First-principles data

| Crystal | Space group | Case | Theory | Ionization potential [eV] |
|---|---|---|---|---|
| Al2NP(11-20) slab | R3m, rhombohedral | 8.7 Å film | DFT-r2SCAN | 5.16 |